formula, space group, case, method, remark, step dipole moment per period (positive if it lowers the work function) [D]
molybdenum (Mo), Im3̄m, "[010]-oriented step edge on the (100) face, unreconstructed, monatomic step, from vicinal (901), terrace width 14.1 Å", r2SCAN+rVV10 on rescaled PBEsol geometries, "rough, as it depends on the slab's thickness; such dipoles came out smaller than the few measured ones", 0.002